Crystal; Symmetry; Theory; Re(ε) at 633 nm; Imaginary part of the relative permittivity at 633 nm
SrAu9Bi2; R-3m, No. 166; DFT-r2SCAN; -0.90; 20